First-principles data

r²SCAN on HSE06 geometries predicts that Ga on Si's site next to In on Si's site in diamond cubic Si (Fd-3m) (charge -1, spin 1/2, about C3v symmetry, nucleus: Si with 3 Si at 2.34 to 2.35 Å and 1 Ga at 2.37 Å, 2.37 Å from the atom with the most spin, mean of 3 alike) has a Voronoi spin population of the atom of 0.025 electrons.